Simulation summary

Crystal & Space group & Theory & Bulk modulus [GPa] \\
\hline
Mn2Pd5In & Pbam & r²SCAN & 149 \\
Bi12In3TiO28 & P1 & r²SCAN & 103 \\
HgZn3Te4 & Pmn21 & r2SCAN+rVV10 & 50 \\
AgHg2AlTe4 & I-42m & r²SCAN & 43 \\
BaGe7P12 & R-3 & r2SCAN+rVV10 & 52 \\
Tb16FeP15 & Im-3m & GGA-PBEsol & 90 \\
Sr3In8Sn3 & Cm & r2SCAN+rVV10 & 41 \\
ordered HgTe0.25S0.75 & Pmn2_1 & r²SCAN & 52 \\